{"compound": "Si: silicon with 1 C added and 3 Si removed, in charge state −2, structure a87038", "method": "DFT (r2SCAN)", "E − E_start [eV]": -0.56}
{"compound": "Ag₂HfCl₆", "space_group": "P3̄1m", "method": "rev-vdW-DF2", "formation energy [eV atom⁻¹]": -1.34}